Sr$_{2}$SnZrO$_{6}$ [Fm$\bar{3}$m]
functional: HSE06@PBE
theoretical smallest direct gap: 5.939 eV